Simulation summary

[DFT-HSE06] Zr2TiSi2(100) (#127), film 3.4 angstroms in thickness: DOS within ~0.2 eV of EF = 0.654 states/eV per atom
[DFT-HSE06] TiNiSi2, (100) slab, ~11 Å thick, indexed on the ordered crystal's axes: DOS within ~0.2 eV of EF = 0.470 states/eV per atom
[DFT-PBEsol] TiPdCuIn(110) (#216), film 6.7 angstroms in thickness: DOS within ~0.2 eV of EF = 0.962 states/eV per atom
[DFT-HSE06] Ag5Cu (Amm2), (010) surface, 5.6 Å film: DOS within ~0.2 eV of EF = 0.309 states/eV per atom
[DFT-r2SCAN] LaCuIn2, (001) slab, film thickness ~11 Å, plane indexed on the ordered lattice, Ga replacing the outermost In atoms: DOS within ~0.2 eV of EF = 0.663 states/eV per atom
[DFT-r2SCAN] Ti4GaC2As(11-20) (#187), film 7.7 angstroms in thickness: DOS within ~0.2 eV of EF = 0.542 states/eV per atom
[DFT-r2SCAN] InSe, (001) slab, ~9 Å thick: DOS within ~0.2 eV of EF = 0.352 states/eV per atom
[r2SCAN+SOC] MoRh2 (Pnma), (001) surface, 8.2 Å film: DOS within ~0.2 eV of EF = 0.758 states/eV per atom